CuInSn [C2/m], at the lattice parameters of AuInSn; HSE; computed band gap 0.00 eV
Li2CdSiSe4 [Pmn21]; GGA-PBEsol; onset of strong absorption (10 per μm) 3.000 eV; reflectance at 589 nm 22.77 %; refractive index at 589 nm 2.825; extinction coefficient at 589 nm 0.027; refractive index at 193 nm 2.198; extinction coefficient at 193 nm 1.756
NaLiV2S4 [P-3m1]; GGA-PBEsol; elastic Debye temperature 539.0 K
UCu2P2O10 [C2/m], +3% biaxial strain parallel to (010), zero out-of-plane strain; HSE; computed smallest direct gap 3.746 eV; largest spin moment on one atom 0.787 μB